DFT results

Within r2SCAN, neutral interstitial O in HfZr2Zn3 in P4/mmm (24-atom cell, μi = μi(pure element)) is found to have an energy of formation of -3.73 eV.

Within rVV10, a neutral S vacancy (site 3 of 4) in VMo2TaS8 in Imm2 (24-atom cell, from the pure elements) is found to have an energy of formation of 3.21 eV.

Neutral Se on the W site (next to 3 S and 3 Se) in ordered WS0.5SeTe0.5 in P3m1 (24-atom cell, μi = μi(pure element)) was studied in mBEEF (remark: doubtful: it includes the strain energy of another functional's geometry), where its energy of formation equals 5.07 eV.

Within HSE06, neutral Ga on the P site in Ga4N2PSb in Pmm2 (32-atom cell, μi = μi(pure element)) (remark: doubtful: it includes the strain energy of another functional's geometry) is found to have an energy of formation of 1.72 eV.

Within SevenNet-l3i5 (machine-learned potential), a neutral Hf-on-Sb antisite in HfZrSbAs in P-3m1 (32-atom cell, from the pure elements) is found to have an energy of formation of 3.12 eV.

Within N12, a neutral Zr-on-Sn antisite in Ba2ZrSnO6 in Fm-3m (40-atom cell, from the pure elements) is found to have an energy of formation of -4.98 eV.

Neutral La on the Cu site (next to 6 Cu and 6 La) in La3Cu8Zn in P3m1 (36-atom cell, μi = μi(pure element)) was studied in r2SCAN, where its energy of formation equals 1.42 eV.

Within SCAN, a neutral Al vacancy (site 2 of 3) in ordered Ga0.25Al0.75N in P-1 (32-atom cell, μi = μi(pure element)) (remark: doubtful: it includes the strain energy of another functional's geometry) is found to have an energy of formation of 7.95 eV.

A neutral Sn vacancy (site 2 of 3) in ordered Sn0.3Si0.7 in Imm2 (Sn-rich limit, 30-atom supercell) was studied in PBEsol, where its energy of formation equals 0.88 eV.

A neutral O self-interstitial in ordered CuIn0.75Al0.25O2 in C2/m (32-atom cell, μi = μi(pure element)) was studied in HSE06 (remark: doubtful: it includes the strain energy of another functional's geometry), where its energy of formation equals 0.04 eV.

Within PBEsol, a neutral Au vacancy (site 3 of 5) in MgAu14Al in P4/mmm (32-atom cell, μi = μi(pure element)) is found to have an energy of formation of 0.61 eV.

Neutral Sn on the Ge site (site 8 of 8) in SnGe4Si in Cm (36-atom cell, μi = μi(pure element)) was studied in r2SCAN (remark: doubtful: it includes the strain energy of another functional's geometry), where its energy of formation equals 0.18 eV.

Within SevenNet-l3i5 (machine-learned potential), a neutral Fe-on-Mn antisite in MnFeSi2 in P4/mmm (32-atom cell, from the pure elements) is found to have an energy of formation of -0.26 eV.

A neutral As-on-P antisite (site 3 of 3) in Ga3Al3P5As in P2 (24-atom cell, from the pure elements) was studied in HSE06 (remark: doubtful: it includes the strain energy of another functional's geometry), where its energy of formation equals 0.22 eV.

A neutral Rh vacancy in TaIrRh in P63/mmc (36-atom cell, μi = μi(pure element)) was studied in r2SCAN+SOC, where its energy of formation equals 0.89 eV.

Within PBEsol, a neutral H interstitial in Sr2InAs2 in Cc (30-atom cell, from the pure elements) is found to have an energy of formation of -0.27 eV.